Simulation summary

cubic barium titanate, +1.8% shear strain between [001] and [110] by MS2 → E_strained − E_unstrained 1.639 meV per atom, shear stress τ 2.338 GPa
In4BAs2Sb3 (Cm) by r2SCAN+rVV10 → theoretical band-gap energy 0.00 eV
Co2BeO3 (Imm2) by DFT-PBE (remark: not the ground state) → density 4.973 g/cm3, mean nearest-neighbour (NN) spacing 1.749 Å, unit cell dimension a 2.851 Å, unit cell dimension b 9.165 Å, unit cell dimension c 4.469 Å, ⟨d⟩ from the Co site to its 4 NNs 1.963 Å
cubic double perovskite BiBa2SbO6, +1.2% biaxial strain in the (001) plane by DFT-r2SCAN → theoretical lowest direct bandgap 3.285 eV
Be2Ti (Fd-3m), at 9 GPa by RPBE → magnetic moment per atom 0.38 μB/atom
Sn5C4Ge (R3m), at 10 GPa by DFT-r2SCAN → theoretical band-gap energy 0.00 eV
PZT 50/50 (Pb2ZrTiO6) (Pmm2) by DFT (LDA) → ΔH_f -2.77 eV per atom
InB5N4P2 (P3m1) by PBE+D3(BJ) → density 3.481 g/cm3, mean nearest-neighbour (NN) spacing 1.749 Å, unit cell dimension a 2.630 Å, unit cell dimension c 22.85 Å, ⟨d⟩ from the In site to its 3 NNs 2.336 Å